Simulation summary

r2SCAN+rVV10 predicts that a gain peak (mostly the rock of CH3 bonded to N; the higher in wavenumber of 2 such) in the infrared difference spectrum (after less before, reacting groups only, field normal to the surface, 20 cm-1 line width) of the step Hf(NMe2)4 → Hf(NMe2)3* + NMe2* on Ir(111) with no preadsorbed species (in-plane cell area of 1.0 nm²) (remark: such values missed their lab check in r2SCAN+rVV10; the product may have lower forms) has a harmonic vibrational frequency of 1269 cm⁻¹.

DFT-PBEsol gives the band of the bend of OH bonded to Si (mixed with the rock of CH3 bonded to C; rock of CH2 bonded to C and N; the higher in wavenumber of 2 such; 2 modes per cell) at the reacting site after the step O-H* + SiMe3(NEt2) → O-SiMe2(NEt2)* + CH4 on OH-terminated amorphous SiO$_{2}$ (4.1 OH nm⁻²) (in-plane cell area of 1.5 nm²) (remark: such values missed their lab check in r2SCAN+rVV10; one small patch, and a learned potential made the glass; the product may have lower forms) a harmonic freq. (intensity-weighted avg.) of 1248 cm⁻¹.

DFT-PBEsol predicts that the band of the skeletal bend at C bonded to O, two Ru and W (mixed with the skeletal bend at C bonded to O and W; skeletal bend at W bonded to five C and four Ru; the highest in wavenumber of 3 such; one mode per cell) at the reacting site before the step W(CO)5* → W(CO)4* + CO* (earlier: W(CO)6 dissociates at its bond to CO) on bare Ru(0001) (1.0 nm² cell) (remark: such values missed their lab check in r2SCAN+rVV10) has a harmonic vibrational frequency of 517 cm⁻¹.

r2SCAN+rVV10 gives the band of the rock of CH3 bonded to N (mixed with the antisymmetric N-C stretch of CH3 bonded to N; the 4th highest in wavenumber of 4 such; one mode per cell) at the reacting site before the step NMe2* → MeN=CH2* + H* (earlier: NMe2 is adsorbed alone) on Mo(110) with no preadsorbed species (in-plane cell area of 1.1 nm²) (remark: such values missed their lab check in r2SCAN+rVV10) a harmonic vibrational frequency of 1022 cm⁻¹ and a harmonic frequency of the deuterated isotopologue (D replacing H) of 795 cm⁻¹.

RPBE at r2SCAN's lattice gives the complex formed by a scandium atom occupying a silicon lattice site and a beryllium atom occupying a silicon lattice site in 4H-silicon carbide (4H polytype, charge -1, C1 symmetry, local vibrational mode: the only one, mostly of atoms other than the defect's Be, in a phonon gap) (remark: its lab check passed, but had no case like this; the structure may be metastable in r2SCAN; the structure changed as it relaxed) an ω$_{harm}$ (96-site cell, 1 k-point) of 694 cm⁻¹.

rev-vdW-DF2 gives the band of the O-H stretch of OH bonded to Ga and In (one mode per cell) at the reacting site after the step O-HfCl3* + H2O → O-HfCl2(OH)* + HCl (earlier: HfCl4 binds at O-H and loses Cl as HCl) on OH-terminated amorphous InGaZnO$_{4}$ (6.9 OH nm⁻²) (in-plane cell area of 1.2 nm²) (remark: such values missed their lab check in r2SCAN+rVV10; one small patch, and a learned potential made the glass; other bonds also changed, which the equation doesn't show; the product may have lower forms) a harmonic vibrational frequency of 3596 cm⁻¹.

DFT (r2SCAN) predicts that Li on Ga's site next to Sc on Ga's site in wurtzite GaN (space group P63mc) (charge -2, Cs symmetry, local vibrational mode: the 4th highest of 9, in a phonon gap) (remark: its lab check passed, but had no case like this) has a harmonic frequency of 519 cm⁻¹.

DFT-PBEsol predicts that the band of the symmetric N-H stretch of NH2 bonded to Hf (the higher in wavenumber of 2 such; one mode per cell) at the reacting site before the step N-HfCl(NH2)2* + NH3 → N-Hf(NH2)3* + HCl (earlier: HfCl4 binds at N-H and loses Cl as HCl, then NH3 replaces the grafted group's Cl with NH2, releasing HCl (twice)) on β-Si$_{3}$N$_{4}$(0001) with 6.0 NH$_{2}$/nm² and 6.0 NH/nm² (in-plane cell area of 1.5 nm²) (remark: such values missed their lab check in r2SCAN+rVV10) has a harmonic vibrational frequency of 3403 cm⁻¹.

rev-vdW-DF2 gives the band of the bend of SH bonded to Ge (3 modes per cell) at the reacting site before the step S-H* + Hf(NMe2)4 → S-Hf(NMe2)3* + HNMe2 on fully passivated Ge(100)-2×1 with one SH on each dimer atom along one side of the row and one H on each along the other (in-plane cell area of 1.3 nm²) a harmonic freq. (intensity-weighted avg.) of 697 cm⁻¹.

r2SCAN+rVV10 predicts that the band of the rock of GeH3 bonded to Ge (2 modes per cell) at the reacting site after the step Ge2H6(g) → Ge2H5* + H* (at the two atoms of one dimer (bare Si and bare Si)) on otherwise H-covered Si(001)-2×1 (2.4 nm² cell) (remark: the product may have lower forms) has a harmonic freq. (intensity-weighted avg.) of 462 cm⁻¹ and a harmonic frequency of the deuterated isotopologue (D replacing H) of 330 cm⁻¹.

HSE06 at r2SCAN's lattice predicts that the complex formed by a phosphorus-on-indium antisite and a cadmium atom occupying an indium lattice site in indium(III) phosphide (charge +1, Cs symmetry, local vibrational mode: the highest of 9 found about its light atoms) (remark: further local modes may be missing) has an ω$_{harm}$ (64-site cell, 1 k-point) of 413 cm⁻¹.

DFT (r2SCAN) predicts that the complex formed by a fluorine interstitial defect and an antimony atom occupying a silicon lattice site in zinc-blende SiGe (an ordered alloy, charge 0, Cs symmetry, local vibrational mode: the 4th highest of 5 found about its light atoms, in a phonon gap) (remark: its lab check passed, but had no case like this; the defect has a further local mode, which wasn't calculated) has a harmonic frequency of 263 cm⁻¹.

r2SCAN+rVV10 gives the band of the bend of OH bonded to two Hf (the 3rd highest in wavenumber of 3 such; one mode per cell) at the reacting site before the step O-H* + O-HfCl3* → (O)2HfCl2* + HCl (earlier: HfCl4 binds at O-H and loses Cl as HCl) on OH-covered monoclinic HfO$_{2}$($\bar{1}$11) (2.3 terminal OH nm⁻², 2.3 bridging OH nm⁻²) (in-plane cell area of 1.3 nm²) (remark: such values missed their lab check in r2SCAN+rVV10) a harmonic vibrational frequency of 780 cm⁻¹.

HSE06 at r2SCAN's lattice gives the complex formed by a scandium atom occupying a magnesium lattice site and a boron atom occupying a magnesium lattice site in magnesia (charge +1, Cs symmetry, local vibrational mode: the 2nd highest of 3) (remark: its lab check passed, but had no case like this) a harmonic frequency of 807 cm⁻¹.

r2SCAN+rVV10 predicts that the band of the O-H stretch of hydrogen-bonded OH bonded to two Al and Ru (the higher in wavenumber of 2 such; one mode per cell) at the reacting site after the step O-H* + RuCp2 → O-Ru(C5H5)* + CpH on hydroxyl-covered (0001) face of alpha-Al$_{2}$O$_{3}$ with 15.3 bridged OH groups/nm² (in-plane cell area of 1.4 nm²) (remark: such values missed their lab check in r2SCAN+rVV10; the product may have lower forms) has a harmonic vibrational frequency of 3644 cm⁻¹ and a harmonic frequency of the deuterated isotopologue (D replacing H) of 2653 cm⁻¹.

RPBE at r2SCAN's lattice predicts that the complex formed by a carbon atom occupying an oxygen lattice site and a beryllium atom occupying a gallium lattice site in monoclinic gallia (charge +1, at a 4-fold site of Ga, 4-fold site of Ga and a 3-fold site of O, C1 symmetry, local vibrational mode: the 3rd highest of 3, shared by the defect's Be and C) (remark: its lab check passed, but had no case like this) has a harmonic frequency of 1011 cm⁻¹.

RPBE at r2SCAN's lattice gives the complex formed by a selenium atom occupying an arsenic lattice site and a beryllium atom occupying a gallium lattice site in gallium(III) arsenide (charge 0, C3v symmetry, local vibrational mode: the 2nd highest of 2) an ω$_{harm}$ (64-site cell, 1 k-point) of 398 cm⁻¹.

DFT (r2SCAN) gives the complex formed by a native oxygen interstitial and a hafnium atom occupying an indium lattice site in bixbyite indium sesquioxide (charge -1, C1 symmetry, local vibrational mode: the 5th highest of 5, mostly of atoms other than the defect's O) (remark: its lab check passed, but had no case like this; may lie within the host's longitudinal optical band) a harmonic frequency of 637 cm⁻¹ and a harmonic vibrational frequency with ¹⁸O substituted for ¹⁶O at the defect O atom of 635 cm⁻¹.

r2SCAN+rVV10 predicts that the band of the S-H stretch of SH bonded to Hf and Zn (2 modes per cell) at the reacting site after the step S-H* + HfCl4 → S-HfCl3* + HCl on sphalerite-type ZnS(110) with a 2:1 mix of molecular and dissociated (SH + H) H$_{2}$S, totaling one molecule per surface Zn (in-plane cell area of 1.2 nm²) (remark: the product may have lower forms) has a harmonic freq. (intensity-weighted avg.) of 2669 cm⁻¹, an anharmonic frequency (Morse estimate) of 2563 cm⁻¹ and a harmonic frequency of the deuterated isotopologue (D replacing H) of 1916 cm⁻¹.

DFT (r2SCAN) predicts that N on Se's site in 2H-WSe2 (space group P63/mmc) (2H polytype, at the measured lattice, charge -1, C3v symmetry, local vibrational mode: the highest of 3, 2-fold degenerate) has a harmonic frequency of 575 cm⁻¹, a wavenumber ν̃ in the harmonic approximation from the smaller displacement set of the XC functional comparison of 577 cm⁻¹ and a localised-mode wavenumber in the harmonic approximation for ¹⁵N rather than ¹⁴N on the defect's N site of 557 cm⁻¹.

DFT (r2SCAN) gives the complex formed by the selenium vacancy and a lithium atom occupying a zinc lattice site in zinc(II) selenide (charge +1, C3v symmetry, local vibrational mode: the only one, 2-fold degenerate) (remark: the structure may be metastable in r2SCAN) a harmonic frequency of 435 cm⁻¹, an ω$_{harm}$ (64-site cell, 1 k-point) of 436 cm⁻¹ and an ω$_{harm}$ (⁶Li substituted for ⁷Li at the defect Li) of 467 cm⁻¹.

r2SCAN+rVV10 gives the band of the symmetric Si-C stretch of CH3 bonded to Si (one mode per cell) at the reacting site after the step SiMe3(NMe2) → SiMe3* + NMe2* on W(110), with half a layer of O in threefold hollows (2×1) (1.1 nm² cell) (remark: such values missed their lab check in r2SCAN+rVV10; the product may have lower forms) a harmonic vibrational frequency of 628 cm⁻¹ and a harmonic frequency of the deuterated isotopologue (D replacing H) of 562 cm⁻¹.